Simulation summary

(Ba, Hf) co-substituted perovskite SrTiO3 (4 Ba on Sr sites and 4 Hf on Ti sites per 8 formula units), one quasi-random cell, stress-free, space group Cc, pseudocubic axes a ≤ b ≤ c; r²SCAN+rVV10 (remark: not checked against measurements); a: 4.038 angstrom; unit-cell dimension b: 4.050 angstrom; unit-cell edge length c: 4.050 angstrom; volume per formula unit: 66.21 Å3; average cation–anion–cation bond angle between linked octahedra: 170.1 deg; maximum absolute deviation of the lattice angles α, β, γ from 90°: 0.1 deg
layered hexagonal (held flat) GaN with Zn on 16.7% of the cation sites and Ge on 16.7% of the cation sites, stress-free, one quasi-random Ga32Zn8Ge8N48 cell; r2SCAN (remark: not checked against measurements); lattice constant a: 3.307 angstrom; cell parameter c: 4.741 angstrom
layered hexagonal AlN co-doped with 12.5 cat% Zn and 12.5 cat% Sn, held flat, stress-free, one quasi-random Al36Zn6Sn6N48 cell; r²SCAN+rVV10 (remark: not checked against measurements); lattice constant a: 3.346 angstrom; cell parameter c: 4.350 angstrom
layered hexagonal AlN co-doped with 12.5 cat% Sr and 12.5 cat% Si, held flat, stress-free, one quasi-random Al36Sr6Si6N48 cell; LDA (remark: not checked against measurements); lattice constant a: 3.376 angstrom; cell parameter c: 4.254 angstrom
layered hexagonal GaN co-doped with 12.5 cat% Li and 12.5 cat% Ta, held flat, stress-free, one quasi-random Ga36Li6Ta6N48 cell; r²SCAN+rVV10 (remark: not checked against measurements); lattice constant a: 3.352 angstrom; cell parameter c: 4.639 angstrom
cubic zinc-blende Al0.75Sc0.25N with 2.08% of the cations substituted by Zn and 2.08% by Hf, stress-free, one quasi-random Al34Sc12HfZnN48 cell; r²SCAN+rVV10 (remark: not checked against measurements); lattice constant a: 4.506 angstrom
cubic zinc-blende AlN with 4.17% of the cations substituted by Be and 4.17% by Ti, stress-free, one quasi-random Al44Be2Ti2N48 cell; PBEsol (remark: not checked against measurements); lattice constant a: 4.371 angstrom
layered hexagonal GaN co-doped with 25 cat% Be and 25 cat% Si, held flat, stress-free, one quasi-random Ga24Be12Si12N48 cell; r2SCAN (remark: not checked against measurements); lattice constant a: 3.107 angstrom; cell parameter c: 4.798 angstrom
layered hexagonal (held flat) Al0.75Sc0.25N with Mg on 8.33% of the cation sites and Zr on 8.33% of the cation sites, stress-free, one quasi-random Al28Sc12Zr4Mg4N48 cell; r2SCAN (remark: not checked against measurements); lattice constant a: 3.462 angstrom; cell parameter c: 4.341 angstrom
Ta4N3 in I4/mmm, vacancy-ordered rock-salt structure; r2SCAN; a: 4.381 angstrom; cell parameter along the c axis: 8.578 angstrom
perovskite-type SrZrO3 in which tin replaces 6 of the zirconium atoms in 8 formula units, one quasi-random cell, stress-free, space group P21/m, pseudocubic axes a ≤ b ≤ c; r²SCAN+rVV10 (remark: not checked against measurements); a: 4.053 angstrom; unit-cell dimension b: 4.054 angstrom; unit-cell edge length c: 4.054 angstrom; volume per formula unit: 66.63 Å3; average cation–anion–cation bond angle between linked octahedra: 157.9 deg; maximum absolute deviation of the lattice angles α, β, γ from 90°: 0.1 deg
AlN in the NaCl (B1) structure containing 25% beryllium and 25% hafnium on the metal sites, stress-free, one quasi-random Al24Be12Hf12N48 cell; PBEsol (remark: not checked against measurements); lattice constant a: 4.211 angstrom
rock-salt MgO with 2 Al in place of Mg and 2 Li in place of Mg in a 16 f.u. cell, lowest arrangement found, stress-free, space group P4/mmm, pseudocubic axes a ≤ b ≤ c; r²SCAN+rVV10 (remark: not checked against measurements); a: 4.121 angstrom; unit-cell dimension b: 4.158 angstrom; unit-cell edge length c: 4.158 angstrom; volume per formula unit: 17.81 Å3
AlN in the NaCl (B1) structure containing 16.7% gallium and 16.7% gadolinium on the metal sites, stress-free, one quasi-random Al32Ga8Gd8N48 cell; LDA (remark: not checked against measurements); lattice constant a: 4.247 angstrom
polar orthorhombic (Pca21) HfO2 with La on 6.25% of the cation sites and H on 3.12% of the anion sites, stress-free, one quasi-random Hf30La2O62H2 cell; r²SCAN+rVV10 (remark: not checked against measurements); lattice constant a: 5.257 angstrom; cell length b: 5.049 angstrom; cell parameter c: 5.081 angstrom
polar o-Hf0.5Zr0.5O2 co-doped on the cation sublattice with La (6.25%) and Ta (6.25%), (001) film at +2% biaxial strain, one quasi-random Hf14Zr14La2Ta2O64 cell; r2SCAN (remark: not checked against measurements); lattice constant a: 5.397 angstrom; cell length b: 5.191 angstrom; cell parameter c: 5.066 angstrom